Calculated properties

Pb$_{6}$SSe$_{4}$Te (space group No. 187); MACE-MPA-0 (machine-learned potential) (remark: without LO-TO splitting); highest-frequency Γ mode without LO–TO splitting 189 cm-1